Computed values

According to r²SCAN, orthorhombic Sn₂GeSi (space group Pmm2, orthorhombic) (remark: doubtful) has a density of states within about 0.2 eV of the Fermi level of 0.042 states/eV per atom. At the r²SCAN level, orthorhombic Pt₂SnSi (space group Pmn2₁, orthorhombic) ((001)-plane biaxial strain: +2%) shows a density of states within about 0.2 eV of the Fermi level of 0.283 states/eV per atom and a mean in-plane stress, positive in tension of 3.667 GPa. At the PBEsol level, tetragonal BaSrNb₂O₆ (space group P4/mmm, tetragonal) ([110], [001] shear strain component = +6.75%) shows a density of states within about 0.2 eV of the Fermi level of 0.250 states/eV per atom, an energy relative to the unstrained cell of 13.70 meV/atom and a shear stress of 4.912 GPa. At the LAK level, monoclinic Ta₂F (space group C2/m, monoclinic) shows a density of states within about 0.2 eV of the Fermi level of 0.538 states/eV per atom and a mean Fermi velocity of 5.376 10⁵ m/s.